Task: estimate the r²SCAN result for Si at the fcc Cu Σ19(331)[1-10] symmetric tilt grain boundary (substituting on the most open Cu site, one solute atom per 1.11 nm²) (remark: this method missed its lab check).
Answer: segregation energy from a substitutional site in bulk Cu (negative if bound) -0.10 eV

Task: estimate the r²SCAN result for W at the coincidence heterointerface of Cu(111) on Si-terminated 3C-SiC(111) (substituting for Cu 0.8 Å from the interface plane, one solute atom per 0.72 nm², matched at 13:9 surface cells, rotated by 13.9°, SiC strained by -1.4% and -1.4%) (remark: not checked against measurements; an idealized interface, with no sites tried inside the SiC).
Answer: segregation energy from a substitutional site in bulk Cu (negative if bound) -0.82 eV

Q: What does r²SCAN give for Pd at the coincidence interface of Cu(001) with TiN(001) (substituting on the most open Cu site, one solute atom per 0.83 nm², matched at 13:9 surface cells, rotated by 33.7°, TiN strained by 1.5% and 1.5%) (remark: not checked against measurements; an idealized interface, with no sites tried inside the TiN)?
A: The segregation energy from a substitutional site in bulk Cu (negative if bound) is -0.39 eV.